{"compound": "pristine rutile TiO2(110)", "system": "reaction Ti* + 2 B(CH3)3(g) → [2 B in Ti's place, with 2 CH3 adsorbed]* + Ti(CH3)4(g) at a top Ti atom (originally bonded to 5 O), 1.15 nm² cell", "method": "ωB97M-V//r2SCAN+rVV10", "remark": "not checked against measurements; a state may be metastable; sensitive to the slab's thickness", "conversion energy ΔE_conv [eV]": 2.43}